When Tl$_{2}$SnCl$_{4}$F$_{2}$ in C2/m is calculated with r²SCAN+rVV10, the electron effective mass along [010] is 0.65 m0, the effective mass of electrons along the ab-plane normal is 0.72 m0 and the electron effective mass along the a axis is 1.5 m0.

When CsGeTaS$_{5}$ in P-1 is calculated with r²SCAN+rVV10, the effective electron mass at 4° to the a direction is 0.22 m0 and the electron effective mass at 18° from the normal to the ac plane is 1.3 m0.

When Tl(NO$_{3}$)$_{3}$·3H$_{2}$O in R-3 is calculated with r²SCAN+rVV10, the in-plane electron effective mass m*$_{ab}$ is 1.2 m0 and the c-axis electron effective mass is 1.6 m0.

We ran r²SCAN on RbAgTc2O8 in C2/m and found that its electron effective mass along [010] is 3.3 m0, its effective electron mass at 8° to the a direction is 3.8 m0 and its electron m* at 8° relative to the a–b plane normal is 6.1 m0.

We ran r²SCAN+U on Sr$_{2}$MnNbO$_{6}$ in I4/mmm and found that its in-plane electron effective mass m*$_{ab}$ is 0.36 m0.

When Na$_{2}$Ba$_{3}$(CN$_{2}$)$_{4}$ in P2$_{1}$/c is calculated with r²SCAN, the electron effective mass along [010] is 3.1 m0, the electron effective mass m$_{e}$* at 5° from c is 3.2 m0 and the m$_{e}$* at 5° from the (100) plane normal is 4.7 m0.

When Zn$_{2}$MnSe$_{3}$ in Cc is calculated with r²SCAN, the electron effective mass along [101] is 0.22 m0, the electron effective mass along [10−1] is 0.23 m0 and the electron effective mass along [010] is 0.24 m0.

We ran r²SCAN on K$_{6}$PbO$_{5}$ in I4mm and found that its in-plane electron effective mass m*$_{ab}$ is 0.56 m0 and its c-axis electron effective mass is 0.57 m0.

We ran r²SCAN on Nd$_{2}$CuO$_{4}$ in Cmce and found that its electron effective mass along the a axis is 1.1 m0 and its c-axis electron effective mass is 1.4 m0.

When CePmO$_{2}$Te in I4mm is calculated with r²SCAN, the in-plane electron effective mass m*$_{ab}$ is 1.6 m0 and the c-axis electron effective mass is 7.7 m0.

We ran r²SCAN+rVV10 on C4H8AgNO2S in P212121 and found that its c-axis electron effective mass is 3.8 m0, its electron effective mass along the a axis is 6.1 m0 and its electron effective mass along [010] is 7.1 m0.

When Li$_{3}$MnAmN$_{3}$ in R-3 is calculated with r²SCAN, the in-plane electron effective mass m*$_{ab}$ is 1.2 m0 and the c-axis electron effective mass is 8.8 m0.

We ran r²SCAN+rVV10 on C$_{5}$H$_{7}$N$_{3}$OS in P-1 and found that its electron effective mass m$_{e}$* at 8° from c is 3.1 m0, its m$_{e}$* at 11° from the (100) plane normal is 14 m0 and its electron effective mass at 10° from the b axis is 28 m0.

When TmNpO4 in R-3m is calculated with r²SCAN, the in-plane electron effective mass m*$_{ab}$ is 11 m0 and the c-axis electron effective mass is 4.9 m0.

When ScInCrCl$_{6}$ in C2 is calculated with r²SCAN+U+rVV10, the electron m* at 5° relative to [101] is 3.2 m0, the electron m* at 6° relative to [10−1] is 13 m0 and the electron effective mass along [010] is 14 m0.

When Na$_{3}$Er(PO$_{4}$)$_{2}$ in C2/m is calculated with r²SCAN, the electron m* at 12° relative to [101] is 0.48 m0, the electron effective mass along [10−1] is 0.50 m0 and the electron effective mass along [010] is 0.52 m0.

We ran r²SCAN on NaTm(SO$_{4}$)$_{2}$ in P2$_{1}$/m and found that its electron effective mass along [010] is 0.99 m0, its electron effective mass along the a axis is 3.4 m0 and its effective mass of electrons along the ab-plane normal is 50 m0.

When C$_{3}$HO$_{6}$Tb in Pnma is calculated with r²SCAN+rVV10, the electron effective mass along [010] is 3.2 m0, the c-axis electron effective mass is 19 m0 and the electron effective mass along the a axis is 19 m0.

We ran r²SCAN on InAlF$_{6}$ in R-3 and found that its in-plane electron effective mass m*$_{ab}$ is 0.63 m0 and its c-axis electron effective mass is 0.58 m0.

When AuGaS$_{2}$ in Pc is calculated with r²SCAN, the effective electron mass at 13° to the a direction is 0.26 m0, the electron m* at 13° relative to the a–b plane normal is 0.43 m0 and the electron effective mass along [010] is 1.2 m0.

When IrP2 in P21/c is calculated with r²SCAN, the m$_{e}$* at 14° from the (100) plane normal is 0.52 m0, the electron effective mass m$_{e}$* at 14° from c is 1.2 m0 and the electron effective mass along [010] is 1.4 m0.

When C8H7N3S2 in P212121 is calculated with r²SCAN+rVV10, the c-axis electron effective mass is 2.1 m0, the electron effective mass along [010] is 3.4 m0 and the electron effective mass along the a axis is 8.4 m0.

When Fe$_{3}$(BO$_{3}$)F$_{3}$ in P6$_{3}$/m is calculated with r²SCAN+U, the in-plane electron effective mass m*$_{ab}$ is 0.61 m0 and the c-axis electron effective mass is 0.43 m0.

When C$_{16}$H$_{30}$N$_{4}$O$_{2}$S$_{2}$ in P-1 is calculated with r²SCAN+rVV10, the m$_{e}$* at 4° from the (100) plane normal is 2.4 m0, the electron m* at 8° relative to [011] is 4.6 m0 and the electron effective mass at 31° from the normal to the ac plane is 8.0 m0.